Calculated properties

According to B3LYP, Li<sub>5</sub>Ge<sub>2</sub>BO<sub>8</sub> (#1) has a calculated band gap of 6.34 eV.
At the r2SCAN level, GaZr<sub>4</sub>P<sub>2</sub>Te<sub>4</sub> (#10) shows a shear modulus of 22 GPa and a Young's modulus of 53 GPa.
According to SCAN, scheelite-type CaWO<sub>4</sub> has a net magnetic moment of 0.00 μB per atom.
At the HSE06 level, barium gallium niobium oxide (Ba<sub>2</sub>GaNbO<sub>6</sub>) (#225) shows a net magnetic moment of 0.00 μB per atom.
According to HSE06, CsAlO(TeO3) (Pna21) has a calculated least direct gap of 4.92 eV and a calculated band gap with spin-orbit coupling of 4.89 eV.
According to r2SCAN, zinc beryllium fluoride (ZnBeF<sub>4</sub>) (#62) has a density of 3.72 g/cm³, an energy above competing phases of 39 meV/atom and a cohesive energy of 4.47 eV/atom.
According to r2SCAN+rVV10, Sr<sub>2</sub>Si<sub>5</sub>N<sub>8</sub> (#31) has a formation energy of -1.46 eV per atom.
According to band alignment (HSE06, as a correction to r2SCAN+rVV10), ordered Mg<sub>0.5</sub>Cd<sub>0.5</sub>GeN<sub>2</sub>(010) (#7) (against: water) has a margin for making hydrogen at pH 7 by HSE06 of 0.76 eV, a margin for making oxygen at pH 7 by HSE06 of 1.07 eV and a limiting margin for splitting neutral water by HSE06 at the most stable face of 0.76 eV.
At the r2SCAN+rVV10 level, the (001) facet of Cs-Ir-Ga-Al compound CsIr<sub>4</sub>Ga<sub>2</sub>Al<sub>2</sub> (#129) shows a work function of 2.00 eV.
According to HSE06, scandium chromium oxide (ScCrO<sub>4</sub>) (#141) has a calculated least direct gap of 1.25 eV, a density of 3.85 g/cm³ and an energy above competing phases of 101 meV/atom.
At the r2SCAN level, YMn3SnB (P6/mmm, hexagonal) shows a density of 6.78 g/cm³, an energy above competing phases of 166 meV/atom, a cohesive energy of 4.14 eV/atom and a states at Fermi level of 0.50 per eV per atom.
According to r2SCAN, BaTbCuTeS<sub>2</sub>(100) (#62) has a surface energy of 0.55 J/m².
According to r2SCAN, TiSn2 (Fddd) has a density of 7.04 g/cm³, an energy above competing phases of 42 meV/atom, a cohesive energy of 3.95 eV/atom and a states at Fermi level of 0.67 per eV per atom.
At the r2SCAN+rVV10 level, the (001) facet of cesium iridium antimonide (CsIr<sub>2</sub>Sb<sub>2</sub>) (#139) shows a surface energy of 0.42 J/m².
According to r2SCAN+rVV10, barium hafnium tin oxide (Ba<sub>2</sub>HfSnO<sub>6</sub>) (#225) has a density of 7.82 g/cm³, an energy above competing phases of -9 meV/atom and a cohesive energy of 6.33 eV/atom.
According to r2SCAN, the Li-Pd-Sn compound LiPd<sub>2</sub>Sn (#225) has a shear modulus of 29 GPa and a Young's modulus of 80 GPa.
At the r2SCAN level, vanadium sulfide (VS) (#194) shows a largest atomic moment of 2.22 μB, a magnetisation of 0.00 T and a lead of parallel spins over the best other order of -354 meV per magnetic atom.
According to r2SCAN+rVV10, calcium bismuth sulfide (Ca<sub>6</sub>Bi<sub>2</sub>S<sub>9</sub>) (#162) has a volume of 24.3 Å³ per atom.
At the r2SCAN+rVV10, against HSE06's band edges level, a H<sub>i</sub> center in aluminum selenide (AlSe) (#194) (remark: relaxed again to a c axis 9% shorter than its try's) shows a defect's donor level, below the conduction-band bottom of 0.68 eV, a defect's acceptor level, above the valence-band top of 1.13 eV, a defect's deepest level, from the nearer band edge of 0.68 eV and a formation energy of interstitial H⁺ at the valence-band top of 0.13 eV.
At the r2SCAN+U level, zinc nickel oxide (Zn<sub>2</sub>Ni<sub>3</sub>O<sub>8</sub>) (#12) shows a net magnetic moment of 0.00 μB per atom.
According to r2SCAN, the Sc-Hf-Re-Al compound ScHfRe<sub>3</sub>Al (#186) has a volume of 16.9 Å³ per atom.
At the r2SCAN level, the (0001) facet of beryllium aluminum carbide (BeAl<sub>2</sub>C<sub>2</sub>) (#164) shows a surface energy of 1.45 J/m².
According to r2SCAN, SnGe2O4 (Pbam) has a shear modulus of 27 GPa and a Young's modulus of 72 GPa.
According to r2SCAN, Si<sub>2</sub>As<sub>2</sub>H<sub>7</sub> (#2) has a shear modulus of 3 GPa and a Young's modulus of 6 GPa.
According to HSE06, AlHSiO<sub>4</sub> (#10) has a calculated least direct gap of 7.53 eV.
At the PBEsol level, Zr<sub>2</sub>Mo<sub>2</sub>C<sub>3</sub>As (#194) shows a volume of 12.7 Å³ per atom.
According to r2SCAN, Co<sub>2</sub>GeAs<sub>3</sub> (#4) has a volume of 15.2 Å³ per atom.
At the PBEsol level, the Ti-Ga compound Ti<sub>5</sub>Ga<sub>2</sub> (#11) shows a formation energy of -0.36 eV per atom.
According to r2SCANh, Ba<sub>4</sub>LaSbSe<sub>4</sub> (#87) has a calculated band gap of 1.51 eV.
According to r2SCAN, the (01-18) facet of Hf-Re-Mn-Ir compound Hf<sub>4</sub>ReMnIr<sub>2</sub> (#166) (no spin) has a work function of 4.49 eV.
At the G₀W₀@r2SCAN (with r2SCAN's spin-orbit coupling added) level, Ag<sub>2</sub>SnTe<sub>2</sub>S (#36) shows a calculated least direct gap by G0W0 with spin-orbit coupling of 0.45 eV and a calculated excess of the least direct gap over the band gap by G0W0 with spin-orbit coupling of 0.00 eV.
According to r2SCAN+rVV10, Hg<sub>4</sub>GeTe<sub>5</sub> (#4) has a calculated least direct gap of 0.82 eV.